First-principles data

Task: estimate the HSE06 hybrid DFT result for a (111)-oriented surface of Hf6NZr2 (Fm-3m) (slab thickness = 20.6 Å).
Answer: E_vac − EF 4.65 eV

Task: estimate the DFT (PBEsol) result for AgBi2F8 (C2/m) (remark: without LO-TO splitting).
Answer: highest optical phonon frequency at Γ 373 cm-1

Q: What does r2SCAN meta-GGA give for a (10-11)-oriented surface of CrF6Tl2 (P-3m1) (slab thickness = 10.4 Å)?
A: The surface energy σ is 0.10 J/m².

Q: What does RS-DDH give for an Au_i^× center in AuCl3Fr4 (Cmmm) (supercell of 32 atoms) (remark: doubtful)?
A: The computed widest band gap in the vicinity of the Fermi level is 2.136 eV.

Task: estimate the DFT (PBEsol) result for the (100) surface of HfAg3 (P4/nmm) (4.8 Å film).
Answer: DOS near EF (about ±0.2 eV) 0.560 states/eV per atom

Q: What does r2SCAN meta-GGA give for an As_i^× center in As5Nb2P3Ta2 (Cm) (supercell size: 36 atoms, reference: pure elements) (remark: doubtful: a label or description may not fit the structure that was computed)?
A: The formation enthalpy is 4.43 eV.

Q: What does DFT-LDA give for Ga3In3Se5Te (P3m1)?
A: The computed energy gap between occupied and unoccupied states is 0.182 eV.

Task: estimate the DFT (PBEsol) result for a neutral Ga vacancy in BaAu2AgGa (I-4m2) (25-atom cell, from the pure elements).
Answer: formation enthalpy 1.03 eV

Q: What does HSE06 hybrid DFT give for GaMn (R-3m)?
A: The DOS near EF (about ±0.4 eV) is 0.402 states/eV per atom, the spin polarization near EF is -54.50 % and the maximum local spin moment is 3.766 Bohr magnetons.

Q: What does HSE06 hybrid DFT give for a v_Y^× center in GaIrY2 (P4/mmm) (supercell of 32 atoms)?
A: The DOS near EF (about ±0.4 eV) is 0.481 states/eV per atom.

Task: estimate the r2SCAN meta-GGA result for Cs2Y2S3Te (P3m1).
Answer: electron effective mass 0.51 m_e

Q: What does HSE06 hybrid DFT give for a (10-11)-oriented surface of Ag2CSc2 (R-3m) (slab thickness = 11.2 Å)?
A: The computed band-gap energy is 0.00 eV.

Task: estimate the DFT (PBEsol) result for S3Sr4Te (Pm-3m).
Answer: ε(0) 14.3

Task: estimate the PET-OMat-S (machine-learned potential) result for Zr3TiFe4H4 (Fmm2).
Answer: formation energy -0.27 eV atom⁻¹

Task: estimate the r2SCAN meta-GGA result for a v_Ni^× center in Al12Ni (Im-3) (supercell of 52 atoms).
Answer: DOS near EF (about ±0.4 eV) 0.372 states/eV per atom

Q: What does SevenNet-0 (machine-learned potential) give for a neutral O vacancy in Y9In3O2 (P-3m1) (28-atom cell, from the pure elements)?
A: The formation enthalpy is 6.37 eV.